The reaction O-H* + Zn(acac)2 → O-Zn(acac)* + Hacac (first ligand exchange) on OH-covered wurtzite ZnO(0001) with 5.6 bridging OH groups per nm² (1.08 nm² surface cell) was studied in HSE06-D3(BJ)//r2SCAN+rVV10 (remark: r2SCAN+rVV10 missed its lab check on barriers; the polar slab has an unscreened field), where its overall energy barrier including desorption (largest rise from any state to a later one) equals 1.97 eV.
Within rev-vdW-DF2, inward diffusion of C at the Al-terminated γ-TiAl(110) surface (indices of the four-atom cell, 1.5 C atoms/nm², from its most stable site up to 2.15 Å deep to that 2.15 to 5 Å deep) (remark: not checked against measurements; a whole plane shifted sideways, so it may depend on the slab's size) is found to have an overall electronic energy barrier (w/o ZPVE) of 2.49 eV, a zero-point energy correction to the barrier of -0.04 eV and a kinetic prefactor (300 °C) of 1.1e+13 s⁻¹.
outward migration of F at the Si-terminated (021) surface of C49-TiSi2 (axes a < c < b, 1.2 F atoms/nm², from its most stable site up to 2.37 Å deep to that on the surface) was studied in BEEF-vdW on rescaled rev-vdW-DF2 geometries (remark: not checked against measurements; the real surface would probably be partly covered by its own adatoms; a host atom moved far off its site; metastable, as a structure with a displaced host atom lies lower), where its overall electronic energy barrier (w/o ZPVE) equals 0.27 eV.
The ligand transfer F* + SiCl2(CH3)2 → Cl* + SiFCl(CH3)2, which hands Cl to a top Hf atom (originally bonded to 6 F) on HfF4(-111) (1.78 nm² surface cell) was studied in ωB97M-V//r2SCAN+rVV10 (remark: r2SCAN+rVV10 missed its lab check on barriers; a more strongly bound state lies off this path), where its overall barrier including desorption (largest rise from any state to a later one) equals 0.49 eV.